Simulation summary

| Crystal | Functional | Si-I distance in the transition state (breaking bond) [Å] | Magnitude of the transition state's imaginary frequency (rigid slab) [cm-1] | Net Bader charge on the adsorbate in the transition state [e] | Zero-point correction to the forward barrier [eV] |
|---|---|---|---|---|---|
| SiF2I2* → SiF2I* + I* on the Si-terminated (10-11) surface of hexagonal MoSi2 | rev-vdW-DF2 | 2.57 | 68 | -0.11 | -0.02 |